Computed values

crystal & space group & system & functional & remark & result \\
\hline
polar Pca2₁ orthorhombic ZrO2 & - & (011) film, biaxial strain ε = -1%, lowest-lying unconstrained +P to −P path found, 32 f.u. & LDA & not checked against measurements & ΔEsw (switching barrier) 32.6 meV per formula unit \\
clean InSb(110) & - & reaction Ga(CH3)3(g) → Ga(CH3)2* + CH3* (dissociative adsorption; Ga(CH3)2 goes to the Sb atom and CH3 to the In atom) at two bonded surface atoms (bare In and bare Sb), 1.80 nm² cell & ωB97M-V//r2SCAN+rVV10 & not checked against measurements & adsorption energy before reaction (negative if bound) -0.71 eV; reaction energy from separated reactants to product -1.03 eV \\
amorphous In-Ga-Zn oxide (In:Ga:Zn = 5:1:3) & - & nearest metal to an H on metal at an O vacancy holding one H (charge +1) & LAK ΔSCF on r2SCAN geometries & not checked against measurements; a learned potential made the glass; some sites include a lasting rearrangement of the glass & intersite spread in the chemical shift of the Zn 2p photoelectron binding energy (1σ, restricted to the 6 sites where that atom is Zn) 0.22 eV \\
Mo2C & Pbcn & Rh on C's site, rich limits set by the pure elements or spontaneous vacancies, ignoring other compounds & PBEsol on r2SCAN geometries & not checked against measurements & solution energy of Rh under Mo-rich conditions, relative to bulk Rh 4.47 eV; solution energy of Rh under C-rich conditions, relative to bulk Rh 5.08 eV \\
amorphous oxide of In and Zn in the atomic ratio 2:1 & - & O atom (bonded to 3 In and 1 Zn; 3.51 Å from the defect) at an O vacancy (charge 0; the missing O was bonded to 3 In; nearest metals In at 1.7 Å, In at 2.1 Å, In at 3.4 Å, In at 3.6 Å and In at 3.8 Å) & LAK on r2SCAN geometries & such values missed their lab check; a learned potential made the glass; it may ionize in a larger cell & ¹⁷O C_Q 1.54 MHz \\
MgO & - & defect pair of a substitutional N impurity at the O site and a substitutional Na impurity at the Mg site (N(O)–Na(Mg)), charge +3, spin 1/2, about C1 symmetry, nucleus: Na with 5 O at 2.13 to 2.27 Å and 1 N at 2.31 Å, part of the defect, 2.31 Å from the atom with the most spin & HSE06 & - & ²³Na nuclear quadrupole coupling constant 3.77 MHz; asymmetry parameter η 0.16; spin density integrated over the atom's Voronoi cell 0.000 electrons; s contribution to the site's PAW-sphere spin magnetisation -0.001 electrons \\
pristine Ta(110) & - & ordered monolayer of the phosphonic acid C6H6F9O3P (R-PO(OH)2 → RPO3H* + ½ H2, R = 1H,1H,2H,2H-perfluorohexyl), molecules packed at 3.26 per nm², 1 to a cell & BEEF-vdW on rev-vdW-DF2 geometries & this kind of calculation missed its lab check; such changes were mostly too negative & ΔWF upon coating -2.16 eV \\
Al2O3 on GaN(0001) & - & Al atom (bonded to 1 H at 1.61 Å and 4 O at 1.83 to 1.99 Å; bonded to the added H; 4.7 Å into the amorphous Al2O3 from the interface at the Ga face (0001) of GaN) at interstitial H (charge -1; 4.2 Å into the amorphous Al2O3 from the interface at the Ga face (0001) of GaN) in a stack & r2SCAN ΔSCF on HSE06 geometries & atoms' shifts narrowly missed their lab check; one small model of the interface; the glass has partly ordered; the frozen core made Al's shifts 12% off in test molecules & Al 2p CLS vs. the same atom with the defect absent -1.41 eV \\
amorphous InGaZnO4 with a surface OH density of 6.9 nm⁻² & - & band of the O-H stretch of hydrogen-bonded OH bonded to Mo (one mode per cell) at the reacting site after the step O-MoO2Cl* + H2O → O-MoO2(OH)* + HCl (earlier: MoO2Cl2 binds at O-H and loses Cl as HCl), simulation cell of 1.2 nm² & PBEsol & such values missed their lab check in r2SCAN+rVV10; one small patch, and a learned potential made the glass; the product may have lower forms & vibrational frequency in the harmonic approximation 1202 cm^-1 \\
alpha-Al2O3 & - & defect pair of a substitutional Ca impurity at the Al site and a substitutional Si impurity at the Al site (Ca(Al)–Si(Al)), charge -1, spin 1/2, about C1 symmetry, nucleus: Si with 3 O at 1.67 to 1.75 Å, part of the defect and with the most spin & r2SCAN on HSE06 geometries & this charge is never the stable one & spin density integrated over the atom's Voronoi cell 0.517 electrons \\
an O vacancy with added N near the interface of Al2O3 on Ga-terminated GaAs(001) & - & 0.1 Å into the amorphous Al2O3 from interface 1, the upper cation-terminated (001) face of GaAs against Al2O3 & r2SCAN & one site in one model; not checked against measurements & binding energy Eb referenced to an isolated N atom, positive for a bound state, with the defect charge unchanged at -1 7.05 eV \\
cubic O3Y2 & - & defect pair of a substitutional Hf impurity at the Y site and a substitutional N impurity at the O site (Hf(Y)–N(O)), charge -1, spin 1/2, on the Y site with 6 O at a mean 2.28 Å, about C1 symmetry, nucleus: N with 1 Hf at 2.03 Å and 3 Y at 2.31 to 2.34 Å, part of the defect, 5.4 Å from the atom with the most spin & HSE06 & the sign means little, as η is near 1 & ¹⁴N quadrupole coupling constant e²qQ/h -0.92 MHz; asymmetry parameter η 0.98 \\
a-InGaZnO (In:Ga:Zn = 3:2:1) & - & In atom (neighbours O at 2.08, 2.12, 2.12, 2.23 and 2.31 Å; nearest metal Ga at 3.03 Å; 2.24 Å from the defect) at an O vacancy (charge +2; the missing O was bonded to 1 In, 1 Ga and 1 Zn; nearest metals In at 2.2 Å, Ga at 2.5 Å, Zn at 2.7 Å, Zn at 2.7 Å and In at 3.5 Å) & HSE06 ΔSCF on r2SCAN geometries & not checked against measurements; a learned potential made the glass; without the cell's charged background, about 0.2 eV higher per unit of positive charge & XPS chemical shift ΔEb of the In 3d level relative to its mean in the defect-free film 0.76 eV \\
diffusion of the interstitial C along the coincidence interface of C54 TiSi2(001) with two sheets of graphene & - & matched at 1:4 surface cells, rotated by 0.1°, graphene strained by -2.8% and -3.4%, with a the shortest axis and c the longest & RPBE+D4 & the same calculation in r2SCAN missed its lab check; an idealized interface; a path might leave an antisite behind; some host atoms leave their sites in the lowest form; its electronic state is unsure; its dispersion energy is unsure & [110] migration barrier 1.56 eV; in-plane diffusion barrier ⊥ [110] 1.56 eV; minimum migration barrier over directions, relative to the bulk value 0.57 eV; migration barrier in the easiest direction minus the bulk's, plus the segregation energy -0.89 eV \\
reaction Ru(cymene)(chd)* → Ru(cymene)* + chd* on Ru(10-15) precovered with 5.9 CO per nm² & - & 1.69 nm² cell, chd: 1,3-cyclohexadiene, cymene: p-cymene & harmonic transition-state theory on rev-vdW-DF2 & this method missed its lab check on clean surfaces' barriers; an adsorbate's ring lies on the surface, and has nearly left its metal; may be too fast, as any rise to the separated fragments isn't counted & lg(k_fwd/s⁻¹) at 200 °C 7.7; lg(k_fwd/s⁻¹) at 300 °C 8.7; lg(k_fwd/s⁻¹) at 400 °C 9.5 \\
polar o-phase HfO2 (Pca2_1) doped with La on 6.25% of cation sites, with 1.56% of the O sites vacant for charge compensation and a further 1.56% vacant uncompensated & - & fully relaxed, single Hf30La2O62 SQS & HSE06 on r2SCAN+rVV10 geometries & not checked against measurements & calculated electronic band gap (counting any defect levels) 1.19 eV \\
short-circuited Pt/o-Hf0.5Zr0.5O2/Pt heterostructure (polar Pca2_1 phase, all layers (111)-oriented) & - & 6 cation planes thick, ordered alloy, fcc Pt strained to fit the film, abrupt single-domain model, polarization counted from cubic fluorite, with 1/2 O removed and 1/2 N added for each outermost cation at its top interface, polarized toward the top interface, at the interface that the polarization points toward & r2SCAN+rVV10 & not checked against measurements; an electrode reconstructed & d_int (last cation plane of the film to first plane of the electrode) 2.70 Å; out-of-plane buckling of the electrode's atomic layer adjacent to the film 0.27 Å; areal charge density σ of the nearer electrode half from Bader analysis -0.79 e/nm²; average Bader charge of the film's outermost N atoms -1.25 e; average Bader charge of the film's outermost O atoms -1.27 e; signed distance from the film's outermost cation plane to its outermost nitrogen atom (outward positive) 1.40 Å \\
TiBr4* + H* → TiBr3* + HBr* at the Al-terminated (110) facet of Al3Ti with 17.1 H per nm² already preadsorbed & - & A = 1.4 nm² & r2SCAN+rVV10//rev-vdW-DF2 & the same calculation in rev-vdW-DF2 missed its lab check on clean surfaces' barriers; the barrier may be too high, as the path starts above the reactants' lowest state; the layer rearranges into a higher form than its reference, and a lower one may exist; the search may have missed a lower arrangement of the layer & activation energy relative to the separately adsorbed reactants 2.94 eV \\
the reaction Co(acac)2* + H* → Co(acac)* + Hacac* on Co/Si-terminated CoSi2(110) & - & Hacac: acetylacetone (enol), acac: acetylacetonate & r2SCAN+rVV10//rev-vdW-DF2 & this method puts whole depositions too far uphill & ΔE_rxn (species adsorbed separately) -0.93 eV \\
wurtzite ZnO & P63mc & S on O's site next to a vacancy of Zn, charge -1, spin 1/2, about Cs symmetry, nucleus: O with 3 Zn at 1.89 to 1.90 Å, 3.01 Å from the atom with the most spin, mean of 2 alike & DD-PBE0 on HSE06 geometries & this charge is never the stable one & ¹⁷O isotropic hyperfine coupling constant -19.3 MHz; anisotropic ¹⁷O hyperfine coupling constant b (A∥ = a + 2b) -14.6 MHz; quadrupolar coupling constant χ of oxygen-17 2.82 MHz; spin density integrated over the atom's Voronoi cell 0.088 electrons \\
amorphous oxide of In and Ga in the atomic ratio 3:1 & - & O atom (neighbours In at 2.03 Å (which has 6 O), In at 2.09 Å (5 O), In at 2.16 Å (6 O)), pristine, quenched model 7, 1 eV broadening, energies calibrated against the measured ZnO peak & LAK with a full core hole on r2SCAN geometries & not checked against measurements; a learned potential made the glass & σ_peak (O K-edge absorption, 1st of 3 peaks) 1.12 Mb; peak absorption cross section at the oxygen K edge (2nd peak out of 3) 0.73 Mb; σ_abs at the 3rd of 3 O K-edge peaks 0.43 Mb \\
Si on Hf's site near the interface of HfO2 on Si(001) & - & 3.6 Å into the amorphous HfO2 from interface 1, the upper (001) face of Si against HfO2, at a site bonded to 8 O & TASK & one site in one model; shallow levels aren't counted; includes a wider rearrangement of the stack & q for all EF within the Si band gap 0.00 e \\
EtOH adsorbed on GaAs(100)-(2×2), ending in As-S pairs & - & 0.78 intact molecules per nm² & HSE06-D3//r2SCAN+rVV10 & not checked against measurements & adsorbate binding energy Eb (more negative = stronger binding) -0.62 eV \\
4H-CSi & - & defect pair of a C-on-Si antisite defect and a substitutional Ga impurity at the Si site (C(Si)–Ga(Si)), 4H polytype, charge 0, Cs symmetry, local vibrational mode: the 2nd highest of 3, in a phonon gap & r2SCAN & its lab check passed, but had no case like this & harmonic vibrational frequency shift on substituting ¹³C for the defect's ¹²C -3.5 cm^-1 \\